zinc blende GeC [F-43m, #216] by r²SCAN → computed energy gap 1.90 eV
Sc2InYN4 [Cmmm] by GGA-PBE → frequency of the lowest Γ-point optical mode (negative values denote imaginary frequencies) 107.8 cm⁻¹